* α-cristobalite SiO₂(101) slab with 4.9 single Si–OH groups per square nanometer of surface, reaction O-GaMe2* + OH → O-GaMe(CH2)* + H2O (hydrogen abstraction by a radical; following O-H* + GaMe3 → O-GaMe2* + CH4; the grafted Ga is bonded to one O and one OH of the surface), 1.63 nm² supercell: transition-state theory on HSE06-D3(BJ)//r²SCAN+rVV10 (remark: not checked against measurements; a lower path may exist; depends by tenths of an eV on whether the radical is hydrogen-bonded; depends on whether the radical takes a hydrogen bond; the saddle may be that of another motion) log10 of the rate constant (s⁻¹) for reaction from the adsorbed state at 100 °C 9.7, log10 of the rate constant (s⁻¹) for reaction from the adsorbed state at 200 °C 10.6, log10 of the rate constant (s⁻¹) for reaction from the adsorbed state at 300 °C 11.2, log10 of the rate constant (s⁻¹) for reaction from the adsorbed state at 400 °C 11.7
* ZnInGaO₄ (space group R3m, no. 160), Li_In, ordered model, q = -2, n_def = 1×10²⁰ cm⁻³, without phonon-carrier scattering: PBEsol (partly with r²SCAN force constants) + T-matrix and Boltzmann transport (remark: the same calculation in r2SCAN missed its lab check on dopants that give free carriers; the defect's scattering is probably a little low; the real, disordered material conducts heat much less well; rough, as an atom is too loosely held to be harmonic) mean phonon-defect scattering rate τ⁻¹ at 0.5 THz from the force-constant perturbation VK alone 0.075 ns⁻¹, mean phonon-defect scattering rate τ⁻¹ at 1.5 THz from the force-constant perturbation VK alone 39 ns⁻¹
* atomic H adsorbed on Rh(211) precovered with 1.7 acac per nm², 1.78 nm² cell, acac: acetylacetonate: rev-vdW-DF2 d(H_ads–Rh_surf), shortest 1.76 Å
* a single Sb adatom at a B step (with a triangular microfacet) of Al(111): transition-state theory on PBEsol with r²SCAN+rVV10's prefactor (remark: the same calculation in r2SCAN+rVV10 missed its lab check on barriers) terrace diffusion hop rate per path at 25 °C 1.5e+09 s⁻¹, terrace diffusion hop rate per path at 100 °C 6.6e+09 s⁻¹, terrace diffusion hop rate per path at 250 °C 3.4e+10 s⁻¹, terrace diffusion hop rate per path at 400 °C 8.5e+10 s⁻¹
* reaction Ru(CH2CHCHCH2)(PhEt)* → Ru(CH2CHCHCH2)* + PhEt* on Ru(0001) precovered with 7.5 NH per nm², 1.59 nm² cell, PhEt: ethylbenzene: RPBE//rev-vdW-DF2 (remark: the layer has a lower arrangement that the search missed; the saddle has no imaginary mode on a rigid slab; the top lies below the separated reactants or products) apparent activation barrier, referenced to the gas-phase reactant 1.91 eV, ΔETS relative to the clean surface (gas-phase reference for both) 2.23 eV
* [Sc(C₆H₄O₂)(H₂O)₄]⁺(aq), octahedral, singlet, ligand bound by 2 phenolic O; ligand, in any protonation state: catecholate: B3LYP-D4/C-PCM with no outer waters O-H bond distance (most positive H) 0.971 Å, vibrational ZPE 478.0 kJ mol⁻¹, co-ordination number of the scandium centre 6
* PdSi (space group Pnma, no. 62), suspended (100)-oriented film, 0.56 nm in thickness,, 8-atomic-layer slab, both surfaces Si-terminated, unrelaxed spacing of 0.97 Å to the subsurface Pd layer, T = 300 K, transport along [010]: r2SCAN (remark: not checked against measurements) width-normalised Sharvin conductance GSh/W 3.24 G₀/nm, conductance per unit cross-section in the ballistic limit 0.449 ×10¹⁵ S/m², per-area ballistic conductance ratio (G/A)/(G/A)_bulk 0.914, σ/σ_bulk in the constant relaxation time approximation with τ = τ_bulk 0.490
* gas-phase reaction of Ti(CH₃)Cl₃ with (CH₃)₂NNH₂ to form Ti(CH₃N(CH₃)NH)Cl₃ by proton transfer and CH₄ elimination: r²SCAN-D4//ωB97X-D3(BJ) (remark: the same calculation in ωB97M-V missed its lab check on transition metals' reaction enthalpies) ΔHr(T = 298 K) -170.9 kJ mol⁻¹
* amorphous indium-gallium oxide (3:1 In:Ga), O atom (bonded to 3 In; to 4 In without the defect; 2.73 Å from the defect) at an O vacancy holding one H (charge -1; as H on metal; the missing O was bonded to 4 In; nearest metals In at 1.7 Å, In at 2.3 Å, In at 2.4 Å, In at 2.7 Å and In at 3.2 Å): LAK on r²SCAN geometries (remark: such values missed their lab check; a learned potential made the glass; it may ionize in a larger cell; metals trap two of the electrons, and in HSE06 such forms are almost never as stable as charge +1; the sign means little, as η is near 1) ¹⁷O quadrupolar coupling constant C_Q -2.71 MHz
* C (space group Fd-3m), Zn on C's site, net spin 3 μB at charge +1 and 2 μB at charge 0: DD-r²SCAN (remark: the spin is unsure; such values missed their lab check) structural relaxation energy of the q = +1 state from the atomic positions of the q = 0 state 0.20 eV, Huang-Rhys parameter for charge state +1, from the relaxed geometry of charge state 0 3.0, effective vibrational energy ħΩ of the charge +1 state along the +1/0 configuration coordinate 69 meV, structural relaxation energy of the q = 0 state from the atomic positions of the q = +1 state 0.20 eV, Huang-Rhys parameter for charge state 0, from the relaxed geometry of charge state +1 2.9, effective vibrational energy ħΩ of the charge 0 state along the +1/0 configuration coordinate 68 meV
* (001)-oriented polar orthorhombic Hf₀.₅Zr₀.₅O₂ (space group Pca2_1) between short-circuited titanium-terminated TiN(111) electrodes, t = 8 cation layers, ordered alloy, B1 TiN strain-matched to the film, abrupt monodomain model, P = 0 for cubic fluorite, 1/2 excess H per outermost cation at the top interface, P pointing from bottom to top: RPBE on r²SCAN+rVV10 geometries (remark: not checked against measurements) electric field across the film thickness (negative when opposing the polarisation) 2.6 MV/cm
* initially bare Cu(100), after adsorbing 15.8 F per nm², 1.01 nm² cell: r²SCAN+rVV10 (remark: a rebuilt layer, which a real surface needn't reach) q_Cu from Bader analysis before modification, averaged over surface Cu that will bond to 2 added F -0.02 e, ⟨q_Bader⟩ after modification, surface Cu coordinated by 2 added F 0.43 e, average backbond length to Cu before the modification for surface Cu bound to 2 of the added F (intact backbonds only) 2.500 Å, mean bond distance from surface Cu carrying 2 added F to its back-bonded Cu neighbours, intact bonds, after modification 2.524 Å